DFT results

Calculations on a surface Hf atom (bonded to 6 O, and to O of the adsorbate; 1.4 Å below the adsorbate-free surface's top heavy atom; one of 2 alike) beside the adsorbed product of the step CCTBA → CO* + C11H10Co2O5* (CCTBA dissociates at its Co-C bond) on clean m-HfO2(-111) (surface coverage 0.76 nm⁻²) with HSE06 ΔSCF on r2SCAN+rVV10 geometries (remark: its lab check passed, but had no case like this; the product may have lower forms; less sure for a transition metal in a compound) yield a Hf 4f7/2 CLS relative to the substrate component of 0.16 eV.